Computed values

monoclinic HfO6PdSr2 (P2_1/c) was studied in DFT-r2SCAN, where its average phonon frequency of the Sr atoms equals 131 cm⁻¹, its average phonon frequency of the Pd atoms equals 278 cm⁻¹, its average phonon frequency of the Hf atoms equals 167 cm⁻¹ and its average phonon frequency of the O atoms equals 410 cm⁻¹.
CB electrons in tetragonal CuNaTe (P4/nmm) was studied in r²SCAN with spin–orbit coupling, where its maximum power factor divided by relaxation time at 300 K with a Seebeck coefficient magnitude of at least 100 μV/K equals 1.5 ×10¹⁰ W/(m K² s).